DFT results

| compound | case | method | remark | E_ZPE(TS) − E_ZPE(initial state) [eV] | zero-point vibrational energy (ZPVE) correction to the reaction energy for forming the separated products [eV] |
|---|---|---|---|---|---|
| amorphous SiO2 with 4.1 OH per nm² | reaction O-H* + O-NbCl4* → (O)2NbCl3* + HCl (later ligand exchange; following O-H* + NbCl5 → O-NbCl4* + HCl; the grafted Nb is bonded to one O and one OH of the surface), 1.45 nm² cell | r2SCAN+rVV10 | one patch of a glass that a learned potential made | -0.11 | -0.17 |